DFT results

When Zr₂TeS in Pmc2₁ is calculated with MACE-MPA-0 (machine-learned potential) (remark: doubtful: the cell and its end members may not have kept one structure), the E_mix (ref. ZrTe and ZrS, both Pnma) is 145.0 meV per atom.